Sc5Ge2 in R-3m by DFT-r2SCAN → net moment 0.66 μB/atom
tin iridium sulfide SnIrS4 in Pm by r2SCAN+rVV10 → energy of formation -0.43 eV/atom
Zr6RuO in P-1 by DFT-r2SCAN → volume 19.2 Å³/atom
Si3BP5 in P3m1 by r2SCAN+rVV10 → volume 17.2 Å³/atom
barium tantalum vanadium oxide Ba4TaV3O12 in Immm by DFT-r2SCAN → bulk modulus 160 GPa
Co7Si in Im-3m by DFT-r2SCAN → density 8.35 g/cm³, energy above competing phases 10 meV/atom, cohesive energy 4.83 eV/atom, states at Fermi level 0.77 per eV per atom
Cd3IrO6 in R3 by DFT-r2SCAN → volume 12.7 Å³/atom
LiSi2N3 in Cmc21 by PBE0 → energy of formation -1.23 eV/atom